DFT results

| Compound | Space group | System | Functional | Result |
|---|---|---|---|---|
| In4Al2N5P | Cm | - | PBEsol | lattice constant a 18.30 Å; lattice constant b 3.412 Å; lattice constant c 5.777 Å |
| trigonal Si<sub>4</sub>Ge<sub>3</sub>Sn | P3m1 | neutral germanium-site vacancy (V<sub>Ge</sub>) (next to 4 Ge), 32-atom cell, from the pure elements | PBEsol | formation energy 2.22 eV |